crystal  space group  system  theory  result
orthorhombic TaW<sub>2</sub>  Fmmm  uniaxial strain ∥ [010]: +1.5%, transverse dimensions constant  GGA-PBEsol  computed bandgap 0.00 eV
rhombohedral SnSi<sub>6</sub>C<sub>7</sub>  R3m  -  r2SCAN meta-GGA  electron band mass 0.39 m_0
rhombohedral Na<sub>2</sub>NbSbO<sub>6</sub>  R-3  100% unlike-species pairs, R-3 ordering  vdW-DF  electron band mass 0.64 m_0
tetragonal La<sub>2</sub>MnAlO<sub>6</sub>  P4/mmm  at a pressure of 10 GPa  GGA-PBEsol  ΔV/V -4.513 %